Relaxed structures from a DFT study of these cases:
- an O vacancy with added Cl near the interface of amorphous La2O3 on amorphous SiO2
- an O vacancy near the interface of amorphous La2O3 on amorphous SiO2

They can include metastable forms and reference structures, such as a clean host or a free molecule. Learned potentials proposed many of the starting structures, and made any amorphous part.

A periodic cell (ClLa36O123Si35, charge -1), relaxed in r2SCAN:
195
Lattice="11 0 0 0 11 0 0 0 26.0342" pbc="T T T"
Si 1.375 3.891 0.056
La 4.885 10.455 0.076
O 5.737 8.104 0.227
O 0.954 8.21 0.353
La 1.343 0.869 0.483
O 7.405 10.857 0.545
O 9.976 0.426 0.79
La 8.729 3 0.77
O 2.741 3.326 0.806
O 0.13 3.296 0.9
La 10.335 6.44 0.937
O 3.005 10.441 1.099
La 2.816 7.023 1.396
O 6.108 3.246 1.499
O 8.785 4.968 2.175
La 7.266 8.972 2.378
O 5.378 10.549 2.411
O 9.52 8.255 2.544
O 0.919 6.114 2.592
La 6.451 5.319 2.748
O 8.615 2.036 2.814
O 1.334 0.938 2.911
O 4.083 5.686 2.901
La 10.076 0.046 3.277
La 2.705 3.776 3.321
La 6.395 1.503 3.408
O 2.748 8.3 3.373
La 3.139 10.607 3.513
O 6.389 7.493 3.916
O 4.089 2.173 4.114
La 9.59 3.893 4.271
La 0.189 7.581 4.25
O 7.918 10.277 4.252
O 6.94 4.082 4.509
O 0.987 3.636 4.848
La 4.02 7.127 4.944
O 0.339 9.851 4.908
O 10.119 1.631 4.993
O 3.579 4.898 5.585
O 10.058 5.773 5.604
O 6.452 1.472 5.715
La 1.25 1.459 5.832
La 7.473 8.542 5.939
O 2.989 10.644 6.042
La 5.327 3.422 6.138
O 1.82 7.365 6.064
La 8.56 0.955 6.503
La 1.426 5.117 6.696
O 5.305 8.089 6.769
La 1.24 9.388 7.153
O 9.197 8.062 7.418
O 8.797 3.108 7.475
O 7.334 10.24 7.513
O 10.795 0.383 7.639
O 1.611 2.842 7.692
La 4.861 10.448 7.731
La 8.821 5.683 7.816
O 6.275 4.935 8.056
O 4.971 2.009 8.258
O 10.881 5.11 8.505
O 2.869 9.707 8.745
O 2.844 5.514 8.898
La 4.971 6.778 8.927
La 10.616 2.658 9.071
La 7.057 2.88 9.165
La 9.064 9.654 9.211
La 3.237 3.154 9.34
O 5.6 8.945 9.575
O 8.834 1.259 9.856
O 8.614 4.316 10.111
La 0.846 5.977 10.369
O 0.109 9.289 10.463
O 2.41 1.482 10.759
O 1.012 3.793 10.778
La 2.239 10.239 10.862
O 5.941 6.436 11.294
Cl 3.098 7.57 11.347
O 6.448 2.256 11.472
O 8.302 9.961 11.492
O 4.163 3.784 11.589
La 6.268 8.801 11.685
La 8.099 5.432 11.952
La 8.551 1.202 12.121
O 4.616 10.489 12.341
Si 5.391 3.048 12.385
La 1.95 2.742 12.602
La 10.11 8.779 12.583
O 10.755 6.301 12.699
O 0.097 1.42 13.02
La 4.468 5.867 13.083
O 8.895 3.432 13.191
O 6.088 4.229 13.237
O 1.398 9.643 13.159
O 4.555 2.002 13.357
O 2.019 5.068 13.372
O 8.148 7.592 13.404
Si 4.614 0.387 13.65
Si 0.613 5.663 13.915
O 9.432 10.749 13.975
O 5.666 7.657 14.057
Si 10.568 0.787 14.432
O 3.216 0.203 14.466
O 5.977 0.18 14.557
Si 1.945 10.179 14.558
Si 9.454 3.526 14.684
O 10.762 4.513 14.711
Si 7.152 7.74 14.667
O 0.939 6.831 15.044
O 0.775 0.07 15.287
O 9.934 2.071 15.258
O 3.529 6.398 15.532
O 2.481 8.926 15.46
O 7.392 9.14 15.467
O 8.274 4.085 15.685
O 7.497 6.603 15.782
Si 2.216 7.392 15.835
Si 6.654 10.5 15.868
O 5.652 4.824 16.192
Si 7.274 5.141 16.384
O 7.726 0.471 16.613
Si 4.254 5.456 16.688
O 5.445 10.204 16.915
O 3.148 4.324 17.034
O 2.088 7.344 17.455
O 0.983 2.899 17.734
Si 8.269 1.153 17.965
O 9.882 1.339 18.041
O 7.611 5.146 17.984
O 4.502 6.427 17.957
O 7.55 2.585 18.191
Si 2.382 3.538 18.222
Si 3.337 7.441 18.491
Si 5.197 9.872 18.465
O 3.909 8.925 18.614
O 3.405 2.377 18.671
Si 10.752 2.523 18.727
O 9.761 3.798 18.932
Si 8.14 3.922 18.897
O 6.52 9.137 19.093
O 4.875 0.245 19.267
O 7.892 0.307 19.279
O 1.946 4.524 19.444
Si 3.793 1.3 19.808
O 2.855 6.931 19.917
Si 7.618 9.915 20.006
O 0.371 2.109 20.176
O 2.466 0.509 20.286
O 9.049 9.187 20.257
O 7.605 4.051 20.414
Si 2.51 5.513 20.591
O 4.436 2.152 21.031
Si 1.12 0.976 21.073
O 3.868 4.807 21.099
O 0.306 8.151 21.238
O 0.084 10.753 21.158
Si 10.263 9.383 21.338
O 6.864 10.209 21.4
O 1.502 5.901 21.808
Si 4.414 3.52 21.89
Si 7.462 3.8 21.997
Si 1.33 7.463 22.295
O 2.841 8.102 22.259
O 8.014 2.334 22.449
O 5.89 3.86 22.409
O 1.629 1.546 22.502
O 8.188 4.977 22.806
O 9.561 9.433 22.779
Si 6.306 10.107 22.882
O 4.754 9.687 23.043
O 3.494 3.321 23.205
Si 3.87 8.38 23.455
O 6.368 0.556 23.597
O 7.168 9.026 23.716
Si 2.447 2.17 23.768
O 4.899 7.192 23.806
O 0.823 7.762 23.793
Si 7.574 1.641 23.864
Si 8.748 8.704 23.944
O 8.993 7.13 23.967
Si 8.335 5.67 24.262
O 8.819 0.824 24.521
O 1.35 2.969 24.673
O 0.956 10.345 24.737
O 3.361 1.296 24.77
O 3.052 8.695 24.832
O 7.033 2.725 24.893
O 6.88 5.949 24.959
Si 1.341 8.837 24.969
O 9.246 4.909 25.301
Si 5.54 6.826 25.284
O 9.158 9.293 25.389
La 4.889 3.487 25.696
O 1.399 5.466 25.91
Si 8.843 10.839 25.86
O 4.574 5.77 26.022

A periodic cell (ClLa36O123Si35, net moment 1 μB), relaxed in r2SCAN:
195
Lattice="11 0 0 0 11 0 0 0 26.0342" pbc="T T T"
La 4.888 10.464 0.029
Si 1.253 3.915 0.156
O 5.674 8.09 0.218
O 0.866 8.232 0.315
La 1.3 0.848 0.45
O 7.364 10.873 0.523
O 9.924 0.463 0.791
La 8.605 2.971 0.761
O 2.665 3.448 0.874
La 10.208 6.515 0.855
O 0.035 3.303 1.042
O 2.998 10.412 1.025
La 2.71 6.988 1.329
O 5.89 3.284 1.619
O 8.727 5.007 2.06
La 7.235 9.046 2.397
O 5.368 10.56 2.418
O 0.696 6.025 2.593
O 9.523 8.423 2.651
O 1.261 0.871 2.829
O 4.193 5.904 2.791
O 8.597 2.069 2.857
La 6.528 5.334 2.89
La 10.073 0.043 3.28
La 3.137 3.849 3.312
O 2.55 8.231 3.326
La 3.123 10.529 3.399
La 6.347 1.549 3.587
La 10.208 3.902 3.75
O 6.451 7.554 3.974
O 3.848 1.912 4.249
La 0.235 7.577 4.255
O 7.901 10.389 4.315
O 6.609 3.877 4.512
O 1.363 3.677 4.774
La 4.07 7.319 4.901
O 10.323 1.743 5.004
O 0.485 9.959 4.965
O 9.992 5.637 5.249
O 3.83 5.029 5.382
La 1.528 1.494 5.548
O 3.344 10.182 5.847
O 6.306 1.381 5.936
La 7.582 8.524 5.939
O 1.89 7.312 6.134
La 8.578 1.01 6.408
La 5.365 3.568 6.438
La 1.866 5.014 6.787
O 5.453 8.077 6.83
La 1.454 9.462 7.046
O 9.408 7.941 7.265
La 9.071 5.538 7.38
O 7.533 10.211 7.544
O 1.818 2.63 7.558
La 5.044 10.614 7.553
O 8.899 3 7.651
O 10.594 0.15 7.858
O 6.725 5.023 7.876
O 3.783 4.844 8.264
O 0.058 4.978 8.364
O 5.305 2.029 8.521
O 2.841 10.603 8.609
La 5.259 6.694 8.792
La 10.795 2.353 8.941
La 9.281 9.501 9.093
La 3.328 2.806 9.419
La 7.287 3.122 9.372
O 5.093 9.157 9.748
O 8.909 1.552 10.154
O 8.837 4.822 10.387
Cl 2.696 7.111 10.395
La 0.099 5.689 10.544
O 10.609 8.093 10.541
O 1.083 3.49 10.665
La 3.102 10.098 10.769
O 2.768 1.262 11.153
O 5.862 6.482 11.22
O 8.507 9.911 11.422
La 6.449 8.807 11.559
O 6.565 2.75 11.675
O 4.051 3.862 11.666
La 8.461 1.159 12.277
La 7.87 5.362 12.341
O 5.123 10.685 12.303
Si 5.306 3.276 12.531
La 1.885 2.663 12.63
La 10.167 8.724 12.683
La 4.144 6.102 12.793
O 10.338 6.174 12.922
O 1.591 9.573 12.908
O 10.936 1.409 13.003
O 1.754 5.128 13.171
O 8.832 3.384 13.354
O 5.78 4.546 13.423
O 8.027 7.701 13.377
O 4.638 2.1 13.46
Si 4.822 0.487 13.651
O 5.531 7.734 13.896
Si 0.432 5.6 13.972
O 9.458 10.636 14.084
O 3.397 0.06 14.293
Si 2.08 10.103 14.341
Si 10.583 0.721 14.439
O 6.121 0.33 14.645
Si 6.973 7.764 14.619
Si 9.451 3.431 14.829
O 10.784 4.391 14.855
O 0.858 6.815 15.007
O 0.93 0.022 15.078
O 9.954 1.961 15.345
O 2.525 8.821 15.255
O 3.459 6.279 15.434
O 7.197 9.084 15.545
O 7.32 6.499 15.601
Si 2.192 7.335 15.75
O 8.267 4.042 15.789
Si 6.637 10.53 15.961
O 5.598 4.688 16.273
Si 7.192 5.1 16.387
Si 4.187 5.371 16.632
O 7.767 0.378 16.758
O 5.353 10.37 16.94
O 3.057 4.272 17.006
O 2.058 7.37 17.361
O 0.895 2.883 17.785
O 4.432 6.407 17.857
O 7.563 5.205 17.979
Si 8.214 1.173 18.086
O 9.822 1.345 18.188
O 7.5 2.622 18.198
Si 2.31 3.52 18.228
Si 3.3 7.44 18.411
O 3.881 8.919 18.54
Si 5.124 9.927 18.469
O 3.325 2.36 18.701
Si 10.681 2.566 18.818
Si 8.068 3.974 18.906
O 9.688 3.846 18.975
O 6.489 9.206 19.02
O 4.757 0.226 19.364
O 7.768 0.411 19.434
O 1.895 4.545 19.421
O 2.814 6.951 19.844
Si 3.68 1.305 19.871
Si 7.548 9.937 20.014
O 9.004 9.246 20.215
O 0.301 2.198 20.277
O 2.343 0.534 20.355
O 7.495 4.1 20.414
Si 2.458 5.55 20.55
O 4.303 2.178 21.09
O 3.805 4.848 21.094
Si 1.017 1.032 21.157
O 0.282 8.237 21.188
Si 10.19 9.419 21.331
O 10.95 10.835 21.254
O 6.764 10.059 21.412
O 1.434 5.954 21.746
Si 4.306 3.565 21.918
Si 7.359 3.856 21.998
Si 1.282 7.511 22.242
O 2.803 8.128 22.228
O 5.792 3.868 22.438
O 7.958 2.417 22.477
O 1.538 1.596 22.582
O 8.057 5.061 22.797
O 9.451 9.341 22.754
Si 6.238 10.104 22.901
O 4.676 9.738 23.113
O 3.365 3.423 23.232
Si 3.82 8.387 23.438
O 6.329 0.585 23.536
O 4.904 7.237 23.747
O 0.753 7.779 23.742
Si 2.361 2.251 23.822
O 7.094 9.075 23.806
Si 7.51 1.673 23.859
Si 8.667 8.703 23.983
O 8.873 7.128 24.135
Si 8.215 5.643 24.298
O 8.766 0.866 24.515
O 0.934 10.353 24.696
O 3.319 1.398 24.808
O 1.248 2.978 24.779
O 2.985 8.634 24.818
O 6.926 2.696 24.933
Si 1.284 8.836 24.927
O 6.754 5.868 25.017
O 9.152 4.836 25.277
Si 5.443 6.831 25.257
O 9.151 9.331 25.389
La 4.806 3.543 25.709
Si 8.806 10.87 25.846
O 1.205 5.482 25.934
O 4.362 5.815 25.877

A periodic cell (ClLa36O123Si35, charge +1), relaxed in r2SCAN:
195
Lattice="11 0 0 0 11 0 0 0 26.0342" pbc="T T T"
O 5.63 8.057 0.144
Si 1.297 3.877 0.174
O 0.917 8.184 0.294
La 1.284 0.78 0.453
O 7.367 10.859 0.496
O 9.92 0.426 0.824
La 8.624 2.927 0.792
La 10.267 6.463 0.804
O 2.72 3.433 0.888
O 3.007 10.374 0.961
O 0.086 3.271 1.091
La 2.806 7.004 1.255
O 6.035 3.294 1.718
O 8.77 4.959 2.105
La 7.247 8.896 2.23
O 5.398 10.499 2.298
O 0.835 5.898 2.527
O 9.531 8.335 2.506
O 4.39 5.952 2.722
O 1.239 0.63 2.907
O 8.664 2.018 2.925
La 6.744 5.176 3.224
La 3.156 4.021 3.262
O 2.641 8.242 3.29
La 3.234 10.525 3.293
La 10.03 10.947 3.327
La 6.343 1.392 3.446
La 10.279 3.901 3.718
O 6.66 7.478 3.986
O 7.808 10.397 4.044
O 3.888 2.027 4.068
La 0.324 7.491 4.152
O 1.429 3.854 4.828
La 4.25 7.32 4.817
O 7.224 3.726 4.928
O 10.457 1.662 5.054
O 9.885 5.791 5.081
O 4.119 5.048 5.303
O 10.52 9.369 5.387
La 1.711 1.636 5.508
O 2.854 10.505 5.708
O 6.109 1.175 5.81
La 7.974 8.628 5.755
O 2.048 7.292 6.024
La 8.425 1.371 6.162
La 5.418 3.473 6.446
O 5.582 8.299 6.667
La 2.037 5.082 6.893
La 1.494 9.335 7.025
La 9.09 5.319 7.224
O 7.909 10.44 7.299
La 5.283 10.533 7.618
O 1.816 2.561 7.667
O 9.14 2.881 7.805
O 6.829 4.811 7.876
O 8.292 7.482 7.863
O 3.892 4.629 8.171
O 0.156 5.553 8.225
O 5.464 1.95 8.513
La 5.957 6.891 8.629
O 3.149 10.023 8.629
O 0.118 10.648 8.774
La 10.946 2.052 9.209
La 8.934 9.555 9.264
La 3.47 2.76 9.395
La 7.408 3.077 9.453
O 6.355 9.12 9.466
Cl 2.875 7.189 10.199
O 8.864 1.372 10.28
O 8.781 4.979 10.372
La 1.721 10.007 10.44
La 0.042 5.864 10.454
O 0.924 3.687 10.624
O 10.691 8.342 10.682
O 2.077 1.241 10.769
O 5.946 6.582 11.176
O 3.944 3.859 11.609
O 8.379 9.806 11.599
O 6.493 2.875 11.697
La 6.26 8.911 11.712
O 5.711 0.091 12.429
La 8.247 1.087 12.419
La 7.801 5.359 12.373
La 1.742 2.749 12.501
Si 5.198 3.353 12.526
La 4.046 6.171 12.695
O 10.258 6.213 12.917
La 10.025 8.705 12.889
O 1.421 9.568 12.908
O 10.858 1.479 12.974
O 1.708 5.216 13.096
O 8.732 3.352 13.375
O 5.626 4.644 13.402
O 7.854 7.657 13.418
O 4.478 2.2 13.455
Si 4.905 0.639 13.692
Si 0.392 5.648 13.93
O 5.361 7.74 13.932
O 3.497 10.898 13.979
O 9.51 10.671 14.176
Si 2.088 10.128 14.256
Si 10.614 0.808 14.435
Si 6.804 7.791 14.66
Si 9.415 3.472 14.819
O 10.776 4.396 14.77
O 5.978 0.622 14.922
O 1.055 0.193 14.983
O 0.812 6.856 14.981
O 2.485 8.855 15.201
O 9.948 2.019 15.362
O 3.39 6.27 15.412
O 7.037 9.22 15.404
O 7.177 6.623 15.737
Si 2.162 7.369 15.723
O 8.263 4.189 15.752
Si 6.538 10.605 16.051
O 5.568 4.696 16.274
Si 7.143 5.161 16.427
Si 4.145 5.377 16.613
O 7.751 0.317 16.846
O 3.034 4.271 17.025
O 5.285 10.335 17.034
O 2.04 7.445 17.333
O 0.914 2.828 17.815
O 4.395 6.432 17.82
O 7.54 5.204 18.012
Si 8.218 1.163 18.134
O 9.826 1.324 18.215
O 7.515 2.62 18.183
Si 2.333 3.468 18.241
Si 3.261 7.44 18.413
Si 5.109 9.898 18.569
O 3.376 2.314 18.677
O 3.868 8.892 18.667
Si 10.687 2.546 18.842
Si 8.077 3.965 18.911
O 9.7 3.839 18.961
O 6.508 9.199 19.056
O 4.775 0.199 19.472
O 7.766 0.435 19.497
O 1.923 4.438 19.48
O 2.736 6.885 19.806
Si 3.688 1.303 19.9
Si 7.576 9.939 20.031
O 9.038 9.26 20.202
O 0.269 2.184 20.319
O 2.334 0.549 20.361
O 7.517 4.064 20.425
Si 2.447 5.503 20.567
O 4.281 2.205 21.112
Si 1.019 1.031 21.187
O 3.812 4.875 21.158
O 0.29 8.217 21.167
Si 10.208 9.404 21.335
O 10.972 10.818 21.316
O 6.814 10.031 21.44
O 1.416 5.92 21.754
Si 4.316 3.578 21.959
Si 7.377 3.83 22.007
Si 1.283 7.483 22.216
O 2.805 8.104 22.183
O 7.959 2.387 22.498
O 5.814 3.863 22.457
O 1.572 1.591 22.605
O 8.1 5.025 22.805
O 9.455 9.275 22.75
Si 6.268 10.063 22.912
O 4.698 9.71 23.098
O 3.404 3.411 23.295
Si 3.834 8.351 23.382
O 6.357 0.536 23.574
O 4.919 7.198 23.669
O 0.762 7.761 23.72
O 7.105 9.021 23.822
Si 7.529 1.641 23.879
Si 2.402 2.221 23.85
Si 8.682 8.658 23.993
O 8.893 7.085 24.196
Si 8.223 5.598 24.309
O 8.806 0.856 24.527
O 0.939 10.323 24.702
O 3.358 1.35 24.826
O 1.274 2.904 24.829
O 3.005 8.604 24.77
Si 1.307 8.803 24.9
O 6.941 2.651 24.97
O 6.744 5.819 24.991
Si 5.434 6.79 25.184
O 9.139 4.785 25.31
O 9.166 9.309 25.391
La 4.876 3.548 25.779
O 4.328 5.782 25.775
Si 8.822 10.847 25.845
O 1.242 5.433 25.894
La 4.883 10.446 25.939

A periodic cell (ClLa36O123Si35, charge -1), relaxed in r2SCAN:
195
Lattice="11 0 0 0 11 0 0 0 26.0342" pbc="T T T"
Si 1.259 3.912 0.096
La 4.816 10.462 0.079
O 5.578 8.095 0.228
O 0.815 8.226 0.31
La 1.244 0.87 0.461
O 7.298 10.861 0.531
O 9.859 0.462 0.821
La 8.613 2.999 0.854
O 0.006 3.27 0.892
O 2.628 3.387 0.865
La 10.236 6.468 0.996
O 2.92 10.387 1.077
La 2.734 7.107 1.331
O 5.934 3.322 1.613
O 8.699 4.955 2.236
O 5.307 10.605 2.448
La 7.212 9.093 2.481
O 0.816 6.112 2.645
O 9.511 8.363 2.65
O 1.155 0.906 2.817
O 4.07 5.842 2.766
O 8.426 1.997 2.913
La 6.384 5.394 2.876
La 10.026 0.045 3.277
La 2.694 4.022 3.35
O 2.582 8.278 3.336
La 6.151 1.642 3.492
La 3.001 10.555 3.472
O 6.377 7.578 3.949
O 3.616 2.08 4.222
La 9.475 3.952 4.323
La 0.202 7.573 4.321
O 7.96 10.224 4.444
O 6.856 4.005 4.541
O 0.594 9.982 4.886
O 10.15 1.693 4.983
O 0.98 3.857 4.97
La 4.039 7.43 4.984
O 3.803 5.023 5.378
O 9.421 6.047 5.412
La 1.334 1.598 5.541
O 6.247 1.464 5.768
O 3.474 9.863 5.814
La 7.747 8.338 5.961
O 1.839 7.291 6.153
La 8.408 0.941 6.369
La 5.398 3.635 6.399
La 1.959 5.031 6.921
O 5.564 7.929 6.865
La 1.323 9.467 7.062
O 9.765 8.216 7.32
O 1.844 2.639 7.546
O 8.915 3.085 7.461
O 7.514 10.129 7.519
O 10.697 0.313 7.609
La 5.013 10.375 7.588
La 9.13 5.785 7.749
O 6.807 5.037 7.979
O 3.886 4.693 8.274
O 5.399 1.956 8.414
O 0.143 4.993 8.46
O 2.83 10.687 8.541
La 10.78 2.387 8.785
La 5.272 6.617 8.848
La 9.371 9.777 9.116
La 7.322 3.047 9.263
La 3.389 2.526 9.351
O 5.011 9.003 9.693
O 8.948 1.351 9.903
O 8.997 4.495 10.392
Cl 2.668 6.915 10.461
O 0.289 9.355 10.469
O 1.144 3.277 10.664
La 0.254 5.317 10.732
La 2.698 9.939 10.718
O 2.838 1.121 11.175
O 5.873 6.446 11.242
O 8.436 9.994 11.416
La 6.417 8.819 11.535
O 6.628 2.566 11.579
O 4.138 3.752 11.6
La 8.657 1.23 12.141
La 7.959 5.444 12.204
Si 5.407 3.16 12.444
O 4.912 10.44 12.389
La 10.236 8.82 12.503
La 2.083 2.514 12.676
La 4.251 5.993 12.824
O 10.45 6.225 12.908
O 0.06 1.432 13.052
O 1.604 9.537 13.067
O 1.756 5.001 13.19
O 8.918 3.447 13.306
O 5.908 4.428 13.327
O 8.089 7.72 13.338
O 4.711 1.999 13.383
Si 4.777 0.383 13.656
O 5.602 7.643 13.915
Si 0.479 5.598 13.997
O 9.504 10.662 13.996
O 3.338 0.162 14.4
Si 10.61 0.729 14.454
Si 2.078 10.119 14.474
O 6.091 0.235 14.63
Si 7.063 7.735 14.593
Si 9.465 3.456 14.807
O 10.75 4.472 14.927
O 0.963 6.814 14.999
O 0.895 0.016 15.191
O 9.953 1.978 15.323
O 2.575 8.87 15.411
O 3.523 6.306 15.462
O 7.267 9.048 15.541
O 7.432 6.475 15.583
O 8.247 3.976 15.776
Si 2.251 7.348 15.791
Si 6.657 10.476 15.94
O 5.633 4.715 16.252
Si 7.237 5.088 16.368
O 7.759 0.376 16.729
Si 4.23 5.384 16.652
O 5.388 10.274 16.935
O 3.096 4.28 17.009
O 2.087 7.309 17.404
O 0.942 2.853 17.762
O 4.476 6.391 17.901
O 7.603 5.189 17.966
Si 8.229 1.16 18.055
O 9.841 1.326 18.149
O 7.525 2.611 18.207
Si 2.336 3.526 18.221
Si 3.327 7.411 18.451
Si 5.141 9.89 18.472
O 3.886 8.899 18.575
O 3.363 2.386 18.715
Si 10.714 2.536 18.779
O 9.738 3.828 18.929
Si 8.117 3.963 18.895
O 6.487 9.177 19.072
O 4.784 0.226 19.313
O 7.79 0.389 19.397
O 1.883 4.551 19.403
Si 3.719 1.297 19.852
O 2.849 6.925 19.886
Si 7.543 9.948 20.037
O 0.324 2.164 20.244
O 2.379 0.521 20.319
O 8.987 9.241 20.252
O 7.597 4.101 20.422
Si 2.451 5.522 20.562
Si 1.051 1.007 21.128
O 4.368 2.136 21.079
O 3.777 4.782 21.095
O 0.239 8.201 21.199
O 10.992 10.804 21.23
Si 10.185 9.417 21.352
O 6.759 10.152 21.425
O 1.432 5.941 21.758
Si 4.354 3.525 21.906
Si 7.412 3.851 22.003
O 2.762 8.156 22.222
Si 1.259 7.499 22.25
O 5.833 3.9 22.378
O 1.587 1.572 22.546
O 7.956 2.395 22.492
O 8.11 5.024 22.844
O 9.455 9.399 22.779
Si 6.211 10.147 22.912
O 4.649 9.762 23.085
O 3.46 3.343 23.242
Si 3.779 8.427 23.432
O 6.288 0.617 23.576
O 4.846 7.263 23.741
O 0.729 7.772 23.745
Si 2.397 2.21 23.807
O 7.07 9.095 23.786
Si 7.487 1.693 23.894
Si 8.646 8.728 23.981
O 8.859 7.153 24.064
Si 8.209 5.683 24.323
O 8.729 0.863 24.539
O 1.296 3.015 24.697
O 0.864 10.359 24.699
O 3.295 1.335 24.824
O 2.94 8.682 24.808
Si 1.229 8.845 24.93
O 6.927 2.742 24.952
O 6.729 5.932 24.982
Si 5.396 6.845 25.243
O 9.1 4.925 25.381
O 9.098 9.335 25.404
La 4.774 3.541 25.755
O 4.343 5.803 25.865
Si 8.746 10.87 25.869
O 1.237 5.49 25.963

A periodic cell (ClLa36O123Si35, net moment 1 μB), relaxed in r2SCAN:
195
Lattice="11 0 0 0 11 0 0 0 26.0342" pbc="T T T"
Si 1.297 3.89 0.188
O 5.632 7.986 0.172
O 0.929 8.17 0.299
La 1.365 0.767 0.47
O 7.419 10.881 0.622
O 9.979 0.451 0.818
La 8.619 2.98 0.823
La 10.338 6.445 0.815
O 2.682 3.393 0.923
O 2.993 10.21 0.981
O 0.06 3.34 1.107
La 2.905 7.094 1.243
O 6.171 3.39 1.783
O 8.8 5.008 2.143
La 7.297 8.791 2.212
O 5.425 10.227 2.389
O 0.918 5.885 2.546
O 9.625 8.353 2.531
O 4.449 6.026 2.742
O 1.28 0.632 2.908
O 8.631 2.024 2.963
La 6.329 1.286 3.262
La 3.189 4.094 3.254
La 6.815 5.153 3.319
O 2.657 8.264 3.323
La 3.272 10.527 3.295
La 10.058 10.952 3.306
La 10.36 3.931 3.706
O 6.768 7.439 4.04
O 7.859 10.369 4.006
O 3.876 2.117 4.136
La 0.387 7.524 4.132
O 1.489 3.883 4.844
La 4.311 7.361 4.815
O 10.512 1.719 5.012
O 9.997 5.823 5.054
O 7.488 3.869 5.172
O 4.21 5.092 5.294
O 10.616 9.433 5.383
La 1.773 1.651 5.464
O 6.13 1.217 5.662
La 8.051 8.667 5.744
O 3.012 10.509 5.748
La 8.419 1.449 6.029
O 2.102 7.318 6.069
La 5.437 3.471 6.405
O 5.628 8.329 6.655
La 2.031 5.096 6.892
La 1.549 9.38 7.008
La 9.01 5.246 7.076
O 7.91 10.495 7.249
La 5.282 10.563 7.504
O 1.807 2.51 7.655
O 9.096 2.863 7.79
O 8.308 7.466 7.834
O 6.795 4.812 7.917
O 3.864 4.526 8.131
O 0.082 5.388 8.174
O 5.479 1.916 8.433
La 6.033 6.936 8.6
O 3.179 10.092 8.658
O 0.128 10.659 8.765
La 10.931 2.087 9.142
La 8.913 9.648 9.245
La 3.48 2.672 9.346
La 7.388 3.065 9.426
O 6.399 9.148 9.461
Cl 2.793 7.157 10.117
O 8.851 1.337 10.258
O 8.695 4.981 10.395
La 10.927 5.875 10.361
La 1.7 10.026 10.42
O 0.796 3.706 10.644
O 10.645 8.358 10.659
O 2.03 1.264 10.754
O 5.897 6.611 11.175
O 3.905 3.841 11.566
O 8.357 9.822 11.603
O 6.452 2.861 11.677
La 6.243 8.931 11.695
La 8.238 1.095 12.397
La 7.752 5.36 12.38
O 5.7 0.094 12.461
La 1.683 2.78 12.463
Si 5.152 3.345 12.496
La 4.014 6.178 12.634
O 10.242 6.218 12.894
La 10.002 8.706 12.861
O 1.394 9.568 12.899
O 10.824 1.474 12.978
O 1.705 5.229 13.104
O 4.441 2.203 13.445
O 8.693 3.353 13.378
O 5.572 4.641 13.371
O 7.829 7.661 13.414
Si 4.87 0.648 13.704
Si 0.373 5.657 13.909
O 5.33 7.726 13.924
O 3.461 10.9 13.976
Si 2.055 10.127 14.249
O 9.477 10.668 14.181
Si 10.582 0.804 14.437
Si 6.771 7.794 14.648
O 10.755 4.397 14.743
Si 9.394 3.477 14.812
O 1.019 0.182 14.987
O 5.904 0.635 14.966
O 0.782 6.855 14.98
O 2.458 8.854 15.193
O 9.924 2.025 15.362
O 3.365 6.269 15.407
O 6.992 9.23 15.382
O 7.155 6.637 15.742
Si 2.138 7.367 15.714
O 8.252 4.207 15.753
Si 6.506 10.605 16.057
O 5.553 4.702 16.261
Si 7.126 5.171 16.426
Si 4.129 5.383 16.601
O 7.739 0.316 16.823
O 3.029 4.272 17.03
O 5.294 10.311 17.082
O 2.023 7.45 17.326
O 0.913 2.827 17.8
O 4.381 6.441 17.807
O 7.51 5.198 18.016
Si 8.209 1.156 18.111
O 9.817 1.324 18.186
O 7.502 2.612 18.174
Si 2.331 3.461 18.241
Si 3.241 7.436 18.409
Si 5.095 9.884 18.616
O 3.37 2.302 18.671
O 3.846 8.886 18.688
Si 10.674 2.549 18.814
O 9.689 3.845 18.917
Si 8.064 3.956 18.905
O 6.477 9.182 19.141
O 4.752 0.192 19.503
O 7.767 0.418 19.469
O 1.919 4.417 19.489
O 2.713 6.866 19.793
Si 3.671 1.308 19.914
Si 7.568 9.95 20.072
O 9.02 9.253 20.249
O 0.235 2.192 20.296
O 2.308 0.568 20.369
O 7.538 4.035 20.431
Si 2.43 5.493 20.574
O 4.265 2.218 21.114
Si 0.987 1.054 21.184
O 3.793 4.879 21.179
O 0.294 8.238 21.188
O 10.946 10.837 21.311
Si 10.203 9.414 21.37
O 6.841 10.13 21.487
O 1.382 5.914 21.743
Si 4.309 3.583 21.98
Si 7.382 3.805 22.018
Si 1.281 7.476 22.229
O 2.817 8.056 22.193
O 5.816 3.867 22.441
O 7.932 2.346 22.506
O 1.516 1.644 22.591
O 8.132 4.987 22.812
O 9.47 9.304 22.796
Si 6.258 10.075 22.948
O 4.7 9.669 23.077
O 3.4 3.4 23.31
Si 3.847 8.31 23.398
O 6.316 0.536 23.648
O 4.917 7.15 23.701
O 0.757 7.752 23.728
O 7.107 9.026 23.836
Si 7.519 1.629 23.912
Si 2.364 2.23 23.851
Si 8.683 8.665 24.022
O 8.905 7.089 24.167
Si 8.251 5.595 24.309
O 8.78 0.815 24.547
O 0.94 10.311 24.711
O 3.285 1.302 24.792
O 1.253 2.921 24.84
O 3.001 8.574 24.766
Si 1.313 8.794 24.907
O 6.98 2.677 24.984
O 6.781 5.805 24.982
Si 5.443 6.714 25.214
O 9.184 4.804 25.313
O 9.139 9.3 25.441
O 4.358 5.694 25.817
La 4.869 3.386 25.888
O 1.292 5.445 25.897
Si 8.84 10.854 25.898
La 4.891 10.449 25.998
